Calculated properties

reconstructed F-terminated a-Al2O3 surface, one impact of a neutral 35 eV Ar atom, θ = 0°, impact point 0.1 Å from the topmost atom, F, trajectory 0.07 Å from F sitting 1.3 Å above the top and 0.98 Å from top-level Al, T = 0 K, at the instant of maximum force on the projectile by r²SCAN molecular dynamics (remark: one trajectory, not a mean; a learned potential made the glass) → force acting on the projectile 38.3 eV/Å, projectile–nearest F distance 1.43 angstrom, projectile depth below the topmost host atom (negative if above) -2.45 angstrom, Ek(projectile) 13.59 eV
pristine TiN(100), one impact of a neutral 50 eV Ar atom, normal incidence (polar angle 0°), impact parameter 0.1 Å to the highest atom (N), 0.10 Å to top N and 0.10 Å to Ti 2.2 Å below the top, slab temperature 0 K, at the force maximum on the projectile by r²SCAN molecular dynamics (remark: one trajectory, not a mean) → force acting on the projectile 34.7 eV/Å, projectile–nearest N distance 1.28 angstrom, projectile depth below the topmost host atom (negative if above) -0.74 angstrom, Ek(projectile) 20.45 eV
amorphous SiO2 with 4.1 Si-CH3 per nm², one impact of a neutral 25 eV Ar atom, incident along the normal, aimed at a point 0.1 Å from the middle of the widest gap between the top atoms, on a line that passes 1.83 Å from O 1.7 Å below the top and 1.53 Å from O 2.5 Å below the top, slab at 0 K, at the moment of the greatest force on the projectile by r²SCAN molecular dynamics (remark: one trajectory, not a mean; a learned potential made the glass) → force acting on the projectile 24.3 eV/Å, projectile–nearest Si distance 1.76 angstrom, projectile depth below the topmost host atom (negative if above) 2.41 angstrom
monoclinic-phase HfO2(-111) without adsorbates, one impact of a neutral 5 eV Cl atom, 0 K slab, normal-incidence trajectory whose line lies 0.80 Å from O 1.2 Å under the top and 1.59 Å from Hf 1.2 Å under the top, taken at the projectile's force maximum by r²SCAN molecular dynamics (remark: one trajectory, not a mean) → force acting on the projectile 10.0 eV/Å, projectile–nearest Hf distance 2.08 angstrom, projectile depth below the topmost host atom (negative if above) -0.18 angstrom
pristine Si0.5Ge0.5(100) in the p(2×2) asymmetric-dimer configuration, one impact of a neutral 50 eV Ar atom, 0 K slab, normal-incidence trajectory whose line lies 0.68 Å from Ge 4.4 Å under the top and 1.25 Å from Si 5.8 Å under the top, taken at the projectile's force maximum by r²SCAN molecular dynamics (remark: one trajectory, not a mean) → force acting on the projectile 97.9 eV/Å, projectile–nearest Ge distance 1.36 angstrom, Ek(projectile) 7.21 eV
GaN(0001) covered with ¾ Cl per top-layer Ga, one impact of a neutral 25 eV Xe atom, along the normal, straight-in line passing 1.42 Å from Cl (z = +1.8 Å) and 0.16 Å from Ga (z = −0.1 Å), z from the top, slab at 0 K, when the projectile feels its largest force by r²SCAN molecular dynamics (remark: one trajectory, not a mean) → force acting on the projectile 14.9 eV/Å, projectile–nearest Ga distance 2.06 angstrom, projectile depth below the topmost host atom (negative if above) -1.49 angstrom, Ek(projectile) 4.36 eV
β-Si3N4(0001) (clean, reconstructed surface), one impact of a neutral 5 eV H atom, 0 K slab, normal-incidence trajectory whose line lies 1.78 Å from N 0.8 Å under the top and 0.46 Å from Si 1.9 Å under the top, taken at the projectile's force maximum by r²SCAN molecular dynamics (remark: one trajectory, not a mean) → force acting on the projectile 17.7 eV/Å, projectile–nearest Si distance 1.11 angstrom, projectile depth below the topmost host atom (negative if above) 0.90 angstrom, Ek(projectile) 0.78 eV